First-principles data

compound; symmetry; system; method; electron affinity (EA) [eV]
Ag2CdGeS4(101) surface; I-42m; top layer half a layer of Cd, then S, from the bulk band edges; DFT-r2SCAN; 4.71
V3MoO6(10-11) surface; R3; top layer O, then V, O and Mo, from the bulk band edges; r2SCAN+U; 4.09
CuNbF6(111) surface; Fm-3m; top layer half a layer of Cu, then 3 F, from the bulk band edges; DFT-HSE06; 3.97
double perovskite Ca2InOsO6(010) surface; -; top layer O, then O, from the bulk band edges; DFT-HSE06; 3.75
Cu2AlBSe4(102) surface; I-4; top layer Se, then Cu2AlBSe2, from the bulk band edges; DFT-HSE06; 3.26
In4AsP3(001) surface; Amm2; top layer half a layer of In, then AsP, from the bulk band edges; DFT-HSE06; 3.86
Mg3BN3(11-20) surface; P63/mmc; top layer Mg3BN3, then Mg3BN3, from the bulk band edges; DFT-HSE06; 2.27
Sr3SiO5(100) surface; I4/mcm; top layer Sr, then 2 O, from the bulk band edges; DFT-HSE06; -1.14